DFT results

PtPd5 in #12, (100) face, 6.7 Å thick layer
functional: LDA
remark: doubtful: it includes the strain energy of another functional's geometry
specific surface energy: 2.12 J m-2